DFT results

## TaW2SnS8, point defect Se_S (next to 3 W) in a sheet, 1-in-32 replacement
GGA-PBEsol results
remark: doubtful
work function φ: 5.82 eV

## Al3GaPSb3 (space group Pm)
PET-OMat-S (machine-learned potential) results
mean atomic volume: 27.8 Å³/atom

## infinite-layer BaCuO2, point defect Se_O, 1-in-16 replacement
HSE06 hybrid DFT results
N(E) within ~0.4 eV of EF: 0.184 states/eV per atom

## CaSn2Bi2 (space group P21/m)
BEEF-vdW results
N(E) within ~0.4 eV of EF: 0.448 states/eV per atom

## CaMgAg4 (space group F-43m), Au substituting for Mg, 1 in 4
r2SCAN meta-GGA results
N(E) within ~0.4 eV of EF: 0.435 states/eV per atom

## ordered Mg0.5Hg0.5Te (space group C2/c), point defect Al_Mg, 12.5% Al doping
r2SCAN meta-GGA results
lattice constant a: 7.450 Å
cell length b: 4.852 Å
lattice constant c: 14.33 Å
average bond length at the dopant site (4 nearest neighbors): 2.650 Å
relative variation of the volume per atom: -3.346 %

## chalcopyrite CuAlS2, point defect Ti_Cu, 1-in-8 replacement
HSE06 hybrid DFT results
remark: doubtful: the moment doesn't fit the electron count, so bands are partly filled on this k-mesh
calculated largest energy gap near the Fermi level: 1.766 eV
calculated HOMO-LUMO energy gap ΔEHL: 0.000 eV
total magnetization of the cell: 2.25 μ_B
largest local spin magnetic moment μ_spin: 1.554 μ_B
experiment: undoped CuAlS2 (chalcopyrite, I-42d): band gap 3.5 eV (298 K)

## Ta3Ti2VC6 (space group P-1), point defect Nb_Ta (site 2 of 2), 1-in-6 replacement
r²SCAN+rVV10+SOC results
remark: doubtful: it includes the strain energy of another functional's geometry
ΔE_sub: 0.17 eV

## orthorhombic AgAlO2, point defect Zn_Al, 1-in-8 replacement
GGA-PBEsol results
ΔE_sub: 5.48 eV

## Y4ZnAl, slab model of the (101) surface, approx. thickness 10 Å, Sc instead of the outermost Y
r2SCAN meta-GGA results
N(E) within ~0.2 eV of EF: 1.208 states/eV per atom

## Pb3SnSe4 (space group C2/m), (010) surface, 10.7 Å film
GGA-PBEsol results
E_surf: 0.48 J/m2

## (100)-oriented VPd5Au2 surface (space group I4/mmm), 9.8-Å-thick slab
r2SCAN meta-GGA results
remark: doubtful
work function φ: 4.96 eV

## VCo4Ga3 (space group I4/mmm), (100) surface, 8.0 Å film
r2SCAN meta-GGA results
remark: doubtful
E_surf: 1.93 J/m2

## Ti4NbC4 (space group I4/m), B substituting for C, 1 in 16
GGA-PBEsol results
ΔE_sub: 1.10 eV

## Ba2PrSbO6 (space group R-3)
BEEF-vdW results
largest local spin magnetic moment μ_spin: 1.871 μ_B

## Sc3ZnC (space group Cmcm)
r²SCAN+rVV10 results
enthalpy of formation: -0.49 eV atom⁻¹

## SnGe3Si6 (space group Cm), neutral Si vacancy (site 6 of 6), 30-atom cell
r2SCAN meta-GGA results
average nearest-neighbor outward relaxation at the defect site: -0.577 Å
max. displacement of host atoms: 2.047 Å

## (100)-oriented Pd13Ni2 surface (space group P-1), 9.3-Å-thick slab
HISS results
calculated energy band gap: 0.00 eV

## NaSr3RuO6 (space group R-3c), point defect Mn_Ru, 1-in-4 replacement
r²SCAN50 results
remark: not the ground state; doubtful: the moment doesn't fit the electron count, so bands are partly filled on this k-mesh
calculated largest energy gap near the Fermi level: 4.900 eV
calculated HOMO-LUMO energy gap ΔEHL: 0.000 eV
total magnetization of the cell: 11.75 μ_B
largest local spin magnetic moment μ_spin: 3.237 μ_B

## Ce2TeSeF2 (space group P4mm)
SevenNet-0 (machine-learned potential) results
mean atomic volume: 21.9 Å³/atom

## BeZn3S4 (space group P-43m)
HSE06 hybrid DFT results
compression modulus: 80 GPa

## TaWSe4 (space group P-6m2), point defect F_i⁰, 24-site supercell, all Δμ = 0 relative to the elemental phases
rev-vdW-DF2 results
formation energy E_f: -1.08 eV

## La4AlIn3Se8 (space group Cm)
HSE06 hybrid DFT results
crystal density: 6.200 g cm⁻³
⟨dNN⟩: 2.740 Å
lattice constant a: 11.96 Å
cell length b: 8.661 Å
lattice constant c: 10.01 Å
∠(a, c) of the conventional cell: 126.4 degrees

## Sc5Au4In (space group P4/mmm), point defect Sc_In⁰, 40-site supercell, all Δμ = 0 relative to the elemental phases
GGA-PBEsol results
formation energy E_f: 1.00 eV

## ordered Sn0.5Ge0.5Se2 (space group P1)
PET-OMat-S+D3(BJ) (machine-learned potential) results
elastic Debye temperature θD: 140.2 K

## Pt2PdSn6 (space group P-3m1)
DFT-LDA results
remark: doubtful: it includes the strain energy of another functional's geometry
enthalpy of formation: -0.48 eV atom⁻¹

## MgYGaS4 (space group Imma), point defect Vac_S⁰ (next to 1 Ga, 1 Mg and 2 Y), 28-site supercell, all Δμ = 0 relative to the elemental phases
SCAN results
remark: doubtful: it includes the strain energy of another functional's geometry
formation energy E_f: 3.32 eV

## (110)-oriented double perovskite Ba2CaTeO6 surface, 11.8-Å-thick slab
HSE06 hybrid DFT results
calculated energy band gap: 3.81 eV

## Rb2PdSSe (space group Cmc21), point defect Vac_Rb⁰ (9-fold site), 30 atoms per supercell
r²SCAN+D3(BJ)-ATM results
remark: doubtful
total magnetization of the cell: 0.985 μ_B

## MAX-phase Nb2GaC, point defect Fe_Ga, 12.5% Fe doping
HSE06 hybrid DFT results
N(E) within ~0.4 eV of EF: 0.311 states/eV per atom
spin polarization ratio near the Fermi energy: 3.07 %
largest local spin magnetic moment μ_spin: 3.343 μ_B

## (110)-oriented SrSiAs2 surface (space group I-42d), 7.5-Å-thick slab
GGA-PBEsol results
calculated energy band gap: 1.14 eV

## ZrVSb (space group I4/mmm), (001) surface, 14.3 Å film
GGA-PBEsol results
E_surf: 1.15 J/m2